According to HSE06 hybrid DFT, RaTi2O5 (space group Pnma) has a volume of 14.8 Å³ per atom.
At the r2SCAN+rVV10 level, SrCaTbBiO6 (space group P21) shows a volume of 14.3 Å³ per atom.